DFT results

Sc13Cu12BO26 (R-3, No. 148) / r2SCAN+rVV10 / theoretical maximum bandgap in the neighbourhood of the Fermi energy: 2.454 eV / theoretical occupied-unoccupied gap: 0.000 eV
Al3P2Sb (Imm2), (100) surface, 12.1 Å film / PBEsol / conduction band minimum below the vacuum level: 4.5 eV
Rh2AgZn3 (P4/mmm, No. 123), (101) surface, film thickness 11.5 Å / WC (remark: doubtful: it includes the strain energy of another functional's geometry) / γ_surf: 2.1 J/m^2
cubic BaZrO3 (Pm-3m, No. 221), rhodium incorporated on the zirconium sublattice (Rh(Zr)), 1 out of 7 / PBEsol (remark: doubtful: two programs disagree under PBEsol) / ΔE_sub: 8.3 eV
orthorhombic CaVO3, (100) surface, film thickness 10.6 Å / HSE06 (remark: doubtful: it includes the strain energy of another functional's geometry) / γ_surf: 0.0 J/m^2
InAl2As3 (Pmn2_1, No. 31), (100) surface, film thickness 12.3 Å / HSE06 / theoretical bandgap energy: 1.7 eV
Sr4CaBi2O2 (P4/mmm, No. 123) / PBEsol / E_form: -1.8 eV per atom
GaPSe4 (P-42c, No. 112), sulfur incorporated on the selenium sublattice (S(Se)), 1 out of 32 / rVV10 / theoretical maximum bandgap in the neighbourhood of the Fermi energy: 1.151 eV / theoretical occupied-unoccupied gap: 1.151 eV
MgTiAu4 (Cmmm), (010) surface, 4.3 Å film / WC (remark: doubtful: it includes the strain energy of another functional's geometry) / γ_surf: 1.8 J/m^2
Nb14ZnSn (P4/mmm, No. 123), neutral niobium vacancy (V(Nb)) (site 5 of 5), simulation box of 32 atoms / r2SCAN (remark: doubtful: the result may have an error that comes from the set-up or the analysis) / average displacement of first-nearest-neighbor atoms away from the defect site: -0.018 Å
WCr2 (Fd-3m, No. 227), neutral chromium vacancy (V(Cr)), simulation box of 24 atoms / PBEsol / average displacement of first-nearest-neighbor atoms away from the defect site: -0.128 Å / max. displacement of host atoms: 0.133 Å
CoNi4 (I4/m, No. 87) / MEAM (force field) (remark: without LO-TO splitting) / highest phonon wavenumber at q = 0 (without LO–TO splitting): 307 1/cm